Calculated properties

LaRh2Ge2 (I4/mmm) by WC → formation energy -0.93 eV per atom
ZrTiC2 (P4/mmm) by PBEsol+DMFT → largest lasting moment of a d shell in the paramagnet 0.050 μB, largest instantaneous moment of a d shell 1.484 μB, mass enhancement of the quasiparticles 1.025
LiPd2Ni9 (P-3m1, trigonal) by PBEsol+DMFT → largest lasting moment of a d shell in the paramagnet 0.407 μB, largest instantaneous moment of a d shell 1.034 μB, mass enhancement of the quasiparticles 2.646
Sn2CAs4 (Aea2, orthorhombic) by PET-OMat-S (machine-learned potential) → lowest optical phonon at the zone centre (negative if imaginary) 26.00 cm⁻¹
YZn2Ga2 (I4/mmm, tetragonal), at 4.5 GPa by DFT (LDA) → volume 16.2 Å³ per atom
Ti2Mo2C3 (C2/m) by DFT-HSE06 → density of states within about 0.2 eV of the Fermi level 0.283 states/eV per atom
Rh3Ir (Pm-3m, cubic), under uniaxial strain of +3% in the [001] direction by PET-OMat-S (machine-learned potential) → energy relative to the unstrained cell 12.19 meV/atom, uniaxial stress, positive in tension 9.247 GPa
Cu3AgCl4 (I-42m), -0.8% biaxial strain in the (001) plane by DFT-r2SCAN → energy relative to the unstrained cell 0.167 meV/atom, mean in-plane stress, positive in tension -0.161 GPa
WC-type TaN by optB88-vdW → lowest optical phonon at the zone centre (negative if imaginary) 513.1 cm⁻¹
Hf2NbC2 (R-3m, rhombohedral) by DFT-r2SCAN → density of states within about 0.2 eV of the Fermi level 0.673 states/eV per atom, Drude plasma energy (mean over directions) 3.840 eV, Drude plasma energy (in the basal plane) 3.783 eV, Drude plasma energy (along c) 3.953 eV, resistivity times mean free path, ρλ (mean over directions) 11.48 10⁻¹⁶ Ω m², resistivity times mean free path, ρλ (in the basal plane) 10.78 10⁻¹⁶ Ω m²
Ti2SSeTe2 (P3m1, trigonal), under biaxial strain of -1.2% in the (0001) plane by r2SCAN+rVV10 → strain normal to the (0001) plane 0.639 %
Cd5S2SeTe2 (R3m, rhombohedral) by DFT-r2SCAN → formation energy -0.67 eV per atom
LuOF (P21/c) by DFT-PBEsol → highest zone-centre vibration of the computed cell 624.9 cm⁻¹
Ir2PdZn3 (P4/mmm, tetragonal) by DFT-PBEsol → density of states within about 0.4 eV of the Fermi level 0.561 states/eV per atom, highest zone-centre vibration of the computed cell 242.6 cm⁻¹
Ti2CuAl3 (Cmmm) by PBEsol+DMFT → largest lasting moment of a d shell in the paramagnet 0.201 μB, largest instantaneous moment of a d shell 1.662 μB, mass enhancement of the quasiparticles 1.206
ordered ScSe0.5Te0.5 (R-3m, rhombohedral) by DFT-HSE06 → lowest optical phonon at the zone centre (negative if imaginary) 117.9 cm⁻¹
Hg4At3Br5 (Cm, monoclinic) by rVV10 → bulk modulus 14 GPa
Pb3CGe2 (I-4m2) by HSE12s → volume 26.8 Å³ per atom
GaAl3Sb3As (Pmm2, orthorhombic), under biaxial strain of -0.75% in the (100) plane by PBE0-1/3 → theoretical band gap 2.36 eV
ordered Sn0.5Ge1.5C (Cm, monoclinic) by DFT-r2SCAN (remark: without LO-TO splitting) → highest zone-center phonon frequency 963 cm⁻¹
MoWB (Cmcm, orthorhombic) by DFT-PBEsol → density of states within about 0.2 eV of the Fermi level 0.421 states/eV per atom, shear modulus (Hill average) 184.2 GPa, Young's modulus (Hill average) 464.7 GPa, resistivity times mean free path, ρλ (mean over directions) 10.21 10⁻¹⁶ Ω m², Poisson's ratio (Hill average) 0.261, longitudinal speed of sound in a polycrystal 6.535 km/s
BaCu2TiO3Se (P1, triclinic) by DFT-PBEsol → static dielectric constant 12.4
MnAl5 (P-62m, hexagonal), under biaxial strain of +1.5% in the (0001) plane by DFT-PBEsol (remark: without LO-TO splitting) → highest zone-center phonon frequency 407 cm⁻¹
ScAuZnAl (F-43m, cubic) by PET-OMAD-S (machine-learned potential) (remark: without LO-TO splitting) → highest zone-center phonon frequency 241 cm⁻¹
Ba4SeS2Te (Pmmm) by r2SCAN0+SOC → theoretical band gap 3.34 eV
MgSiAsP (I212121, orthorhombic) by DFT-PBEsol → mean electron effective mass 0.34 electron masses
La4SeO (Cm, monoclinic) by HSE03 → density of states within about 0.4 eV of the Fermi level 0.914 states/eV per atom
BaAgZn2Ga (Imm2, orthorhombic) by vdW-DF2 → formation energy -0.36 eV per atom
Ti2Nb2Ru (R-3m, rhombohedral) by DFT-PBEsol → elastic Debye temperature 335.8 K
GaAl2P2As (I-4m2, tetragonal), under uniaxial strain of +1.5% in the [110] direction by DFT-r2SCAN → volume 21.3 Å³ per atom
BeAg2GeTe3Se (P1, triclinic), +3% biaxial strain in (001), no Poisson relaxation by DFT-PBEsol (remark: without LO-TO splitting) → highest zone-center phonon frequency 430 cm⁻¹
CaMgAsCl (R-3m, rhombohedral), at 1.5 GPa by HSE06+D3 (remark: without LO-TO splitting) → highest zone-center phonon frequency 311 cm⁻¹